substrate-free 1L 2H-MoS2 with one Hf adatom was studied in HSE (remark: the same atoms are lower as another defect; not checked against measurements), where its E_f^0 referenced to hcp hafnium equals 3.73 eV.
Within HSE, Bi on W's site in free-standing monolayer 2H-WSe2 (remark: a lower bound, as the guest's own compounds aren't counted; not checked against measurements) is found to have a ΔHf(q = 0), W-rich, Bi referenced to its elemental solid of 5.46 eV and a ΔHf(q = 0), Se-rich, Bi referenced to its elemental solid of 3.52 eV.
Within r2SCAN+rVV10, S-substitutional B in freestanding ML 2H-WS2 (remark: not checked against measurements) is found to have a formation energy when neutral (from α-B and α-S) of 4.22 eV.
Within r2SCAN+rVV10, O on Te's site beside a vacancy of Te in the same plane in free-standing monolayer 2H-MoTe2 (remark: not checked against measurements) is found to have a neutral defect formation energy referenced to O2 gas and solid Te of 0.67 eV.
Within r2SCAN+rVV10, Sn on Mo's site in free-standing monolayer 2H-MoSe2 (remark: not checked against measurements) is found to have a formation energy when neutral (from α-Sn and bcc Mo) of 4.31 eV.